DFT results

With DFT-r2SCAN, we obtain for the Ti5Nb3(001) surface [Pmm2] (remark: on the second side of (001), next to Ti) an Ea(H2* dissociation, r2SCAN) of 0.04 eV, a dissociative chemisorption energy of H2 with fragments on neighbouring sites at the r²SCAN level of -1.44 eV and a r2SCAN transition-state energy for H2 dissociation of -0.22 eV.
With DFT-r2SCAN, we obtain for Cs2PtC2H [Imm2] a volumetric mass density of 5.46 g/cm³, an E_coh per atom of 4.17 eV atom⁻¹ and a total DOS at the Fermi energy of 0.206 per eV per atom.
Calculations on BaAlBO4 [Cm] with DFT-r2SCAN yield a ΔHf of -3.1 eV atom⁻¹.
With DFT-r2SCAN, we obtain for Ta5Nb2W5 [C2/m] a volumetric mass density of 16.42 g/cm³, an energy relative to the most stable decomposition products of 30 meV atom⁻¹, an E_coh per atom of 7.74 eV atom⁻¹ and a total DOS at the Fermi energy of 0.81 per eV per atom.